isolated slab with 6 metal-atom layers built from bulk ferroelectric Pca21 Hf0.5Zr0.5O2 in the (010) orientation, [001] polar axis, Hf and Zr on alternating atomic planes, H2O adsorbed on both surfaces at 3 per 27 Å² each
functional: r2SCAN+rVV10
remark: not checked against measurements; some molecules are loosely bound and turn easily; sensitive to the arrangement of H; the k-mesh can miss a band edge
depth of the bulk conduction band minimum below the mean vacuum level of the two faces: 1.75 eV

M-phase (P21/c) HfO2 (011) film with 6 layers of metal ions and vacuum on both sides, without adsorbed species
functional: HSE06 on r2SCAN+rVV10 geometries
remark: not checked against measurements; the k-mesh can miss a band edge
depth of the bulk conduction band minimum below the mean vacuum level of the two faces: 1.36 eV

free-standing ZrO2 slab (parent phase: tetragonal P42/nmc, orientation: (110), cation layers: 6), hkl in the 3.6 × 3.6 × 5.2 Å cell setting, 1 NH3/26 Å² adsorbed on each face
functional: HSE06 on r2SCAN+rVV10 geometries
remark: not checked against measurements; it may have no barrier to the lower form; sensitive to the arrangement of H; only metastable; the k-mesh can miss a band edge
E_vac − E_CBM(bulk) at the surface with the higher vacuum level: 1.74 eV
χ (bulk CBM, lower-E_vac side): 1.68 eV

isolated TiO2(001) slab of 6 cation layers cleaved from bulk anatase (I41/amd), 2×2 cell of area 57 Å², 3 O on each side replaced one-for-one with NH
functional: r2SCAN+rVV10
remark: not checked against measurements; sensitive to the arrangement of H; the k-mesh can miss a band edge
depth of the bulk conduction band minimum below the mean vacuum level of the two faces: 4.25 eV